Simulation summary

Compound & Space group & System & Theory & Result \\
\hline
InGaAsSb & P3m1 & - & PET-OMat-S (machine-learned potential) & atomic volume 30.2 Å³/atom \\
ZrTiSiGe & P2$_{1}$/m & (0 1 0) face, 3.7 Å slab & GGA-PBE & WF 4.06 eV \\